Calculated properties

compound, space group, functional, bulk modulus B0 [GPa]
ScAuAg2, P4mm, SevenNet-0 (machine-learned potential), 92
Al4Co5Ge, P4/mmm, r²SCAN, 184